crystal, system, functional, remark, ledge energy per edge period with μ at the mean of its pure-element bounds [meV], ledge energy per unit length at the centre of the chemical potential window set by the pure elements [meV/Å], step energy per repeat unit under Co-rich conditions (Δμ_Co = 0 relative to elemental Co) [meV], step energy per repeat unit under Si-rich conditions (Δμ_Si = 0 relative to elemental Si) [meV]
CoSi₂ (cobalt disilicide), "close-packed step with a triangular microfacet (type B) between (111) terraces, CaF2-type, no reconstruction, vicinal (331) with 7.6 Å wide terraces ending in a complete Si-Co-Si trilayer, step one trilayer high, 2nd-lowest-energy edge (PBEsol, mid-range μ), minimum edge CN = 4 on Si, +1 Si per period vs. bulk plus terraces", r²SCAN+rVV10 on rescaled PBEsol geometries, this method missed its lab check, 1271, 338.6, 1595, 946